Simulation summary

Task: estimate the HSE06 on r2SCAN geometries result for the metal atom (of those within 4 Å) whose 1s level changes most at interstitial H (charge +1) in a-InGaZnO4 (low density, 5.53 g/cc) (remark: such values missed their lab check; a learned potential made the glass; some sites include a lasting rearrangement of the glass).
Answer: mean absolute ⁷¹Ga quadrupolar coupling constant C_Q over 10 sites where that atom is Ga 20.1 MHz, minimum absolute ⁷¹Ga quadrupolar coupling constant C_Q among 10 sites where that atom is Ga 9.2 MHz, max abs(C_Q) of ⁷¹Ga for 10 sites with Ga as that atom 30.0 MHz and 1σ spread in the absolute ⁷¹Ga quadrupole coupling constant C_Q across 10 sites where the atom is Ga 5.3 MHz